First-principles data

With DFT-PBEsol, we obtain for In4GaSb3Te3 [Pmm2, no. 25] a volume of 34.0 Å³ per atom.

Calculations on Hf2S4Br3Cl [P1, no. 1] with r2SCAN+D3(BJ) yield a volume of 25.4 Å³ per atom.

With DFT-r2SCAN, we obtain for Zr8Sn3Ge [I4mm] a volume of 22.3 Å³ per atom.

With optB86b-vdW, we obtain for SrCaLa4In2N2 [I4/mmm, no. 139] (uniaxial [110] strain of +3.6%) a volume of 26.8 Å³ per atom.